Calculated properties

r2SCAN predicts that Sc substituting for Ti in TiCr2 (Fd-3m) (1 in 8) has a lattice constant a of 6.852 Å, a mean distance from the doped site to its 16 nearest neighbours of 2.893 Å and a change in volume per atom of 1.277 %.